compound & system & theory & remark & result \\
\hline
amorphous In-Ga oxide (In:Ga = 2:1) & H on metal at an O vacancy holding two H (charge +2) & LAK on r²SCAN geometries & such values missed their lab check, which had only other elements; a learned potential made the glass; some sites include a lasting rearrangement of the glass & size of the quadrupole coupling C_Q of ²H (mean over 8 sites) 0.056 MHz; size of the quadrupole coupling C_Q of ²H (lowest of 8 sites) 0.033 MHz; size of the quadrupole coupling C_Q of ²H (highest of 8 sites) 0.082 MHz; scatter (1σ) of the size of the quadrupole coupling C_Q of ²H (over 8 sites) 0.019 MHz \\
amorphous Ga2O3 & reaction Ga-O + H2S → Ga-SH + H-O of one molecule with one Ga-O bond, at one 1.91 Å bond picked for a low transition state, with the attacked Ga bonded to 5 O, and the leaving O to 3 Ga at angles of 120° and 121° to the bond, at the transition state & r²SCAN+rVV10 & a learned potential made the glass; other bonds change too; the attacked bond doesn't fully break & distance from the attacked Ga to the leaving O 2.21 Å; distance from the attacked Ga to the molecule's S 2.86 Å; distance from the molecule's S to the transferred H 1.83 Å; distance from the leaving O to the transferred H 1.05 Å \\